Simulation summary

r2SCAN predicts that Hf4Mn3Ni (P2/m) has a nickel electric field gradient (V_zz) of 1.55 ×10²¹ V/m², a quadrupole asymmetry parameter for nickel of 0.21, an absolute value of the nuclear quadrupole coupling constant of nickel of 6.09 MHz and a highest ν_NQR(Ni) of 3.07 MHz.